DFT results

We ran HSE on pyrite-type iron diselenide and found that its calculated minimum vertical gap between the valence and conduction bands is 1.58 eV.

When ZrGeTe3 [C2/m] is calculated with r2SCAN+rVV10, the shear modulus μ is 14 GPa and the Young's modulus is 37 GPa.

When LaIn7Ga24O48 [Cm] is calculated with B3LYP, the ρ is 5.64 g/cc and the energy relative to the most stable decomposition products is 105 meV/atom.

We ran r²SCAN on Sr2MgAg2 intermetallic [P4/mbm] and found that its mean energy for a set of vacant lattice sites is 0.89 eV.

When cadmium zinc platinum telluride (Cd8Zn23PtTe32) [P-42m] is calculated with r2SCAN+rVV10, the average volume per atom is 30 Å³/atom.

When Y3ZrO [Pm-3m] is calculated with r2SCAN+rVV10, the ρ is 5.39 g/cc, the energy relative to the most stable decomposition products is 116 meV/atom, the cohesive energy of the solid is 5.56 eV atom⁻¹ and the total density of states (TDOS) at EF is 0.73 per eV per atom.

When a (10-13)-oriented surface of Sc2Al intermetallic [P63/mmc] is calculated with r²SCAN, the surface energy is 1.5 J/m^2.

We ran r²SCAN on Ca3Au4 intermetallic [R-3] and found that its net magnetic moment μ is 0.0 μB/atom.

When lanthanum magnesium nickel oxide (La2MgNiO6) [R-3] is calculated with HSE, the calculated minimum vertical gap between the valence and conduction bands is 3.04 eV, the ρ is 6.71 g/cc and the energy relative to the most stable decomposition products is 25 meV/atom.

We ran r²SCAN on Al(i) in yttrium zinc silicide (Y4ZnSi3) [Pmm2] (remark: with one Zn atom pushed out of its site, with the framework broken) and found that its Al binding energy (one added atom) is -1.04 eV.

We ran r2SCAN+rVV10 on zinc aluminum selenide (Zn3Al2Se6) [C2] and found that its average volume per atom is 23 Å³/atom.

We ran PBE0 on LiY(SeO4)2 [I-4] and found that its high-frequency dielectric constant is 3.14, its frequency of the lowest-lying optic mode at the zone centre is -81 cm^-1 and its frequency of the highest optical mode at the Γ point (LO–TO splitting included) is 960 cm^-1.

When Ga4SnSb2Se [I-4] is calculated with a search for surface states (r2SCAN+rVV10) (remark: may differ on a face or cut of like energy; a narrow gap among heavy atoms, without spin-orbit coupling), the calculated total in-gap energy width of surface states is 0.00 eV, the calculated extent of occupied surface states into the band gap is 0.00 eV and the calculated in-gap extent of unoccupied surface states below the bulk CBM is 0.00 eV.

We ran r2SCAN+D4 on ZrGeTe4 [Cmc21] and found that its barrier height for layer gliding is 4.91 meV Å⁻².

We ran r²SCAN on a (100)-oriented surface of zirconium indium antimonide (Zr10In3Sb3) [Fmm2] and found that its work function is 3.6 eV.

We ran r2SCAN+rVV10 on a (001)-oriented surface of barium scandium oxide (Ba3Sc2O6) [I4/mmm] and found that its electron affinity Eea calculated with a semilocal XC functional is 1.74 eV and its VBM depth below vacuum (semi-local functional) is 4.08 eV.

We ran r2SCANh on cobalt triphosphide skutterudite and found that its calculated minimum vertical gap between the valence and conduction bands is 0.51 eV, its ρ is 4.48 g/cc and its energy relative to the most stable decomposition products is -137 meV/atom. Experimentally, it has a density of 4.41 g/cm³ (skutterudite, 298 K, X-ray density).

We ran the study of adsorption in BEEF-vdW (on RPBE's structures) on a (11-22)-oriented NiAs-type CuSn surface and found that its σ_BEEF-vdW(ΔE_ads(H)) is 0.08 eV.

We ran r²SCAN on a (001)-oriented surface of calcium tin oxide (Ca5Sn3O) [I4/mcm] and found that its surface energy is 0.8 J/m^2.

We ran r²SCAN on a (11-2)-oriented surface of hafnium copper silicide (Hf4CuSi4) [C2/m] and found that its work function is 4.4 eV.

We ran r2SCANh on Ge2Te3 [P-31m] and found that its average volume per atom is 31 Å³/atom.

We ran r²SCAN on the (112) surface of TiPd2 [I4/mmm] and found that its work function is 4.1 eV.

When Ba3Sb2O6 [P-1] is calculated with r²SCAN, the shear modulus μ is 20 GPa and the Young's modulus is 53 GPa.

We ran r²SCAN on a (001)-oriented surface of Zr4PdCd intermetallic [P4/mmm] and found that its work function is 3.9 eV.

When Bi3Ge6MoO18 [P3] is calculated with HSE, the calculated minimum vertical gap between the valence and conduction bands is 3.23 eV.

We ran r²SCAN on Cu4Al3 intermetallic [Pm] and found that its net magnetic moment μ is 0.0 μB/atom.

We ran r2SCAN+rVV10, for its lowest face on calcium lanthanum telluride (CaLa3Te4) [Cmmm] and found that its surface energy is 0.55 J/m^2 and its work function is 2.89 eV.

We ran r²SCAN on the (010) surface of WMo [Cmmm] and found that its surface energy is 3.3 J/m^2.

We ran r²SCAN on BeHgSi2P4 [I-4] and found that its calculated electronic band gap is 1.5 eV.

When yttrium scandium gallium oxide (Y2Sc2Ga2O) [I4/mmm] is calculated with r²SCAN, the formation enthalpy is -1.5 eV atom⁻¹.

When rhenium aluminum germanide (ReAlGe) [I4mm] is calculated with r2SCANh, the formation enthalpy is -0.3 eV atom⁻¹.

When La3Ga5O12 [Ia-3d] is calculated with r²SCAN, the incompressibility is 161 GPa.